compound; system; theory; remark; QTAIM charge of the Cu atom [e]; minimum Cu-surface bond length [Å]
CuCl(110); top Cu atom (originally bonded to 3 Cl), 1.60 nm^2 surface supercell; r2SCAN+rVV10; the whole slab distorted, so it may not be the real surface; 0.62; 2.23